First-principles data

LaPdSbH (P3m1, No. 156) by r2SCAN → volume 20 Å³/atom
MgHg2CdSe4 (I-42m, No. 121) by r²SCAN+rVV10 → volume 28 Å³/atom